## reaction SiHFI2(g) + e⁻ → SiHFI(g) + I⁻(g)
B2GP-PLYP-D3(BJ)//ωB97X-D3(BJ) results
remark: not checked against measurements
thermochemical threshold at 0 K: 0.22 eV

## appearance of O⁺ from gaseous BOI under electron impact (co-products: BI + 2 e⁻)
CCSD(T)//ωB97X-D3(BJ) results
remark: not checked against measurements
thermochemical threshold at 0 K: 21.87 eV